DFT results

When Pt2InSn (P-6m2) is calculated with r²SCAN, the DOS(E_F) (with SOC) is 0.36 per eV per atom.